DFT results

1. Ge1 La3 N1 [P4/mbm], (100) surface, 3.5 Å film: PET-OMat-S (machine-learned potential) surface energy 0.68 J m⁻²
2. In5 Sc4 Ti1 [P4/mmm], (110) surface, 8.8 Å film: LDA (remark: doubtful: it includes the strain energy of another functional's geometry) surface energy 1.31 J m⁻²
3. HfTaSi [P4/nmm], (100) surface, 5.7 Å film: HISS (remark: doubtful: it includes the strain energy of another functional's geometry) surface energy 2.78 J m⁻²
4. C1 Cr2 Zn1 [R-3m], (11-20) surface, 8.4 Å film: r2SCAN surface energy 1.74 J m⁻²